Calculated properties

C6H5O2N (P-1) by r2SCAN+rVV10 shifted to the HSE06 gap → refractive index at long wavelengths 1.78, electronic permittivity 3.18, refractive index at 589 nm 1.83, birefringence at long wavelengths 0.445, birefringence at 589 nm 0.490, Abbe number 23
SrTc₂O₈ (R-3) by r2SCAN shifted to the HSE06 gap → refractive index at long wavelengths 2.00, electronic permittivity 4.01, refractive index at 589 nm 2.07, birefringence at long wavelengths 0.028, birefringence at 589 nm 0.034, Abbe number 20
K₂TiMo₃O₁₂ (R-3m) by r2SCAN shifted to the HSE06 gap → refractive index at long wavelengths 2.38, electronic permittivity 5.67, refractive index at 589 nm 2.57, birefringence at long wavelengths 0.062, birefringence at 589 nm 0.060, Abbe number 9.3
C6H10N6O4 (P-1) by r2SCAN+rVV10 shifted to the HSE06 gap → refractive index at long wavelengths 1.70, electronic permittivity 2.91, refractive index at 589 nm 1.73, birefringence at long wavelengths 0.385, birefringence at 589 nm 0.414, Abbe number 36
TaF₅ (C2/c) by r2SCAN+rVV10 shifted to the HSE06 gap → refractive index at long wavelengths 1.58, electronic permittivity 2.49, refractive index at 589 nm 1.59, birefringence at long wavelengths 0.114, birefringence at 589 nm 0.121, Abbe number 59
MgIn₂IrO₆ (R3) by r2SCAN shifted to the HSE06 gap → refractive index at long wavelengths 2.39, electronic permittivity 5.74, refractive index at 589 nm 2.00, birefringence at long wavelengths 0.415, birefringence at 589 nm 0.918, onset of direct absorption at 1 per μm 1.65 eV
C₁₆H₁₃Cl₂N₃S (C2/c) by r2SCAN+rVV10 shifted to the HSE06 gap → refractive index at long wavelengths 1.93, electronic permittivity 3.72, refractive index at 589 nm 2.06, birefringence at long wavelengths 0.580, birefringence at 589 nm 0.796, Abbe number 6.2
EuAl₂Se₄ (Cccm) by r2SCAN+rVV10 shifted to the HSE06 gap → refractive index at long wavelengths 2.19, electronic permittivity 4.81, refractive index at 589 nm 2.26, birefringence at long wavelengths 0.064, birefringence at 589 nm 0.069, Abbe number 22
K₂FeP₂S₆ (P2₁/c) by r2SCAN shifted to the HSE06 gap → refractive index at long wavelengths 2.01, electronic permittivity 4.05, refractive index at 589 nm 2.07, birefringence at long wavelengths 0.244, birefringence at 589 nm 0.274, Abbe number 26
BiAuO₂ (P6₃/mmc) by r2SCAN shifted to the HSE06 gap with spin–orbit coupling → refractive index at long wavelengths 2.54, electronic permittivity 6.47, refractive index at 589 nm 2.81, birefringence at long wavelengths 0.176, birefringence at 589 nm 0.273, onset of direct absorption at 1 per μm 2.25 eV
RbLi3Ta4O12 (Im-3) by r2SCAN shifted to the HSE06 gap → refractive index at long wavelengths 2.15, electronic permittivity 4.60, refractive index at 589 nm 2.21, Abbe number 24, onset of direct absorption at 1 per μm 4.52 eV, calculated onset above band gap 0.09 eV
DyTmCu₂O₄ (P-3m1) by r2SCAN shifted to the HSE06 gap → refractive index at long wavelengths 2.06, electronic permittivity 4.26, refractive index at 589 nm 2.15, birefringence at long wavelengths 0.150, birefringence at 589 nm 0.192, Abbe number 17
YCrMoO₆ (P-31c) by r2SCAN+U shifted to the HSE06 gap → refractive index at long wavelengths 2.26, electronic permittivity 5.12, refractive index at 589 nm 2.39, birefringence at long wavelengths 0.115, birefringence at 589 nm 0.131, Abbe number 11
LaRhTeO₆ (P-31c) by r2SCAN shifted to the HSE06 gap → refractive index at long wavelengths 2.05, electronic permittivity 4.20, refractive index at 589 nm 2.10, birefringence at long wavelengths 0.118, birefringence at 589 nm 0.137, Abbe number 29
RbLiSnCl₄ (P2₁/m) by r2SCAN+rVV10 shifted to the HSE06 gap → refractive index at long wavelengths 1.83, electronic permittivity 3.35, refractive index at 589 nm 1.88, birefringence at long wavelengths 0.046, birefringence at 589 nm 0.047, Abbe number 23
Fr₂KGaCl₆ (Fm-3m) by r2SCAN+rVV10 shifted to the HSE06 gap → refractive index at long wavelengths 1.71, electronic permittivity 2.94, refractive index at 589 nm 1.74, Abbe number 46, onset of direct absorption at 1 per μm 5.23 eV, calculated onset above band gap 0.34 eV
FrAuBr₂Cl (I4/mmm) by r2SCAN+rVV10 shifted to the HSE06 gap → refractive index at long wavelengths 3.18, electronic permittivity 10.1, birefringence at long wavelengths 1.645, birefringence at 589 nm 0.789, onset of direct absorption at 1 per μm 0.88 eV, calculated onset above band gap 0.03 eV
CuAlGeS₄ (I-4) by r2SCAN shifted to the HSE06 gap → refractive index at long wavelengths 2.46, electronic permittivity 6.07, refractive index at 589 nm 2.63, birefringence at long wavelengths 0.062, birefringence at 589 nm 0.093, Abbe number 9.8
KTl₂Sn₂Br₇ (Imm2) by r2SCAN+rVV10 shifted to the HSE06 gap → refractive index at long wavelengths 2.23, electronic permittivity 4.98, refractive index at 589 nm 2.59, birefringence at long wavelengths 0.234, birefringence at 589 nm 0.617, onset of direct absorption at 1 per μm 2.27 eV
Rb₂LiNp₃O₁₂ (R-3m) by r2SCAN shifted to the HSE06 gap → refractive index at long wavelengths 2.07, electronic permittivity 4.28, refractive index at 589 nm 2.18, birefringence at long wavelengths 0.136, birefringence at 589 nm 0.232, Abbe number 11
Hf₂RuPdBi₂ (I-42d) by r2SCAN shifted to the HSE06 gap with spin–orbit coupling → refractive index at long wavelengths 4.41, electronic permittivity 19.4, refractive index at 589 nm 5.21, birefringence at long wavelengths 0.031, birefringence at 589 nm 0.054, onset of direct absorption at 1 per μm 0.68 eV
Ba3WN4 (Pmn21) by r2SCAN shifted to the HSE06 gap → refractive index at long wavelengths 2.29, electronic permittivity 5.24, refractive index at 589 nm 2.42, birefringence at long wavelengths 0.035, birefringence at 589 nm 0.048, onset of direct absorption at 1 per μm 3.12 eV
Tl2HfBr4Cl2 (C2/m) by r2SCAN+rVV10 shifted to the HSE06 gap → refractive index at long wavelengths 2.08, electronic permittivity 4.34, refractive index at 589 nm 2.16, birefringence at long wavelengths 0.039, birefringence at 589 nm 0.046, Abbe number 21
BaTiN₂ (P4/nmm) by r2SCAN shifted to the HSE06 gap → refractive index at long wavelengths 2.66, electronic permittivity 7.08, refractive index at 589 nm 2.99, birefringence at long wavelengths 0.048, birefringence at 589 nm 0.143, onset of direct absorption at 1 per μm 1.99 eV
C₃H₃N₇O₃ (P-1) by r2SCAN+rVV10 shifted to the HSE06 gap → refractive index at long wavelengths 1.77, electronic permittivity 3.14, refractive index at 589 nm 1.81, birefringence at long wavelengths 0.345, birefringence at 589 nm 0.386, Abbe number 26
Sb2O3 (Fd-3m) by r2SCAN+rVV10 shifted to the HSE06 gap → refractive index at long wavelengths 2.12, electronic permittivity 4.49, refractive index at 589 nm 2.19, Abbe number 21, onset of direct absorption at 1 per μm 4.34 eV, calculated onset above band gap 0.21 eV [lab value: refractive index 2.1 (senarmontite, at 589 nm)]
Rb2PtSe2 (Immm) by r2SCAN+rVV10 shifted to the HSE06 gap → refractive index at long wavelengths 2.35, electronic permittivity 5.52, refractive index at 589 nm 2.53, birefringence at long wavelengths 0.633, birefringence at 589 nm 0.840, onset of direct absorption at 1 per μm 2.75 eV
C₁₂H₂₄Cl₂CuMn₂N₄O₈ (P-1) by r2SCAN+rVV10 shifted to the HSE06 gap → refractive index at long wavelengths 1.60, electronic permittivity 2.57, refractive index at 589 nm 1.62, birefringence at long wavelengths 0.100, birefringence at 589 nm 0.107, Abbe number 58
Ba2MnPaS5 (Cmc21) by r2SCAN+rVV10 shifted to the HSE06 gap → refractive index at long wavelengths 2.28, electronic permittivity 5.19, refractive index at 589 nm 2.38, birefringence at long wavelengths 0.099, birefringence at 589 nm 0.152, onset of direct absorption at 1 per μm 1.98 eV
Sr₂ZnTeS₅ (Cmc2₁) by r2SCAN shifted to the HSE06 gap → refractive index at long wavelengths 2.88, electronic permittivity 8.28, refractive index at 589 nm 3.47, birefringence at long wavelengths 0.345, birefringence at 589 nm 0.908, onset of direct absorption at 1 per μm 1.67 eV
Ba₅SnBi₂ (Pnma) by r2SCAN+rVV10 shifted to the HSE06 gap → refractive index at long wavelengths 3.68, electronic permittivity 13.5, refractive index at 589 nm 3.18, birefringence at long wavelengths 0.206, birefringence at 589 nm 0.615, onset of direct absorption at 1 per μm 0.84 eV
Ra₂AtBrF₂ (P4mm) by r2SCAN shifted to the HSE06 gap with spin–orbit coupling → refractive index at long wavelengths 1.89, electronic permittivity 3.58, refractive index at 589 nm 1.94, birefringence at long wavelengths 0.016, birefringence at 589 nm 0.019, Abbe number 26